GePdY2 (P2_1/m), (010) surface plane, 12.8-Å-thick slab by r2SCAN meta-GGA => work function 3.34 eV
Ag2BiCs4P (Amm2), Cs_{i}[0] center, relative to the pure elements, supercell of 32 atoms by SCAN+rVV10 (remark: doubtful: it includes the strain energy of another functional's geometry) => formation energy E_f 1.66 eV
LaPt2SiZn (P4/nmm), (100) surface plane, 6.3-Å-thick slab by r2SCAN meta-GGA => work function 3.75 eV
HfTaNb2S8, sheet by HSE06 hybrid DFT => density of states within about 0.4 eV of the Fermi energy 0.291 states/eV per atom